compound & case & method & F kinetic energy perpendicular to the surface at 4.41 fs [eV] & F kinetic energy perpendicular to the surface at 9.07 fs [eV] & F kinetic energy perpendicular to the surface at 13.39 fs [eV] & F kinetic energy perpendicular to the surface at 19.45 fs [eV] & F kinetic energy perpendicular to the surface at 26.44 fs [eV] & F kinetic energy perpendicular to the surface at 35.99 fs [eV] \\
\hline
fluorinated (0001) surface of α-Al$_2$O$_3$, with 5.1 terminal and 5.1 bridging F per nm² & recoil ejection of F from the surface, single trajectory, F bonded to 3 Al atoms of the slab and 2.33 Å lower than the highest atom, given 14.99 eV of kinetic energy along the outward normal, 1.37 nm² supercell, T = 0 K & r²SCAN molecular dynamics & 14.08 & 11.75 & 8.83 & 5.75 & 3.97 & 2.65 \\